{"formula": "bismuth oxytelluride (101)", "sg": "I4/mmm", "case": "3.8 Å thin film", "xc": "r2SCAN", "E_vac − E_VBM [eV]": 4.70}
{"formula": "Al1 Ga1 S3 (001)", "sg": "C2/m", "case": "20.3 Å thin film", "xc": "AM05", "remark": "doubtful: it includes the strain energy of another functional's geometry", "surface formation energy [J m⁻²]": 0.65}
{"formula": "ordered Zr₀.₅Ti₀.₅N", "sg": "P6̄m2", "xc": "PBEsol", "electronic density of states near the Fermi level (within about 0.4 eV) [states/eV per atom]": 0.297}
{"formula": "aluminum antimonide (110)", "sg": "Cmcm", "case": "16.7 Å thin film", "xc": "PBEsol", "surface formation energy [J m⁻²]": 0.50}
{"formula": "Hg1 K2 O2", "sg": "I4/mmm", "case": "Al_Hg, 1/5 substitution", "xc": "PBEsol", "ΔE_sub [eV]": -2.17}
{"formula": "Ga1 In2 Se3", "case": "2D sheet", "xc": "HSE06@PBE", "calculated band-gap energy [eV]": 2.42}
{"formula": "Mg2Cl3Br", "sg": "P-6m2", "xc": "LDA", "harmonic mean of the directional hole effective masses [m₀]": 2.859}
{"formula": "Ba1 O6 Pb1 Zr2", "sg": "P4/mmm", "xc": "revPBE", "electron effective mass [m₀]": 0.73}
{"formula": "vanadium(III) chloride", "case": "Mg_V in a sheet, x_Mg = 25%", "xc": "r2SCAN", "net spin magnetisation per cell [μ_B]": 5, "highest spin magnetic moment among all atomic sites [μ_B]": 1.836}
{"formula": "CoCu", "sg": "P-3m1", "xc": "PBE", "formation enthalpy [eV atom⁻¹]": 0.05}
{"formula": "ordered WTe₁.₅S₀.₅", "case": "2D sheet", "xc": "WC", "calculated band-gap energy [eV]": 1.22}
{"formula": "Pt3 S2 Se4", "sg": "P3m1", "case": "neutral V_S (site 1 of 2), simulation box of 36 atoms", "xc": "optB88-vdW", "electronic density of states near the Fermi level (within about 0.4 eV) [states/eV per atom]": 0.260}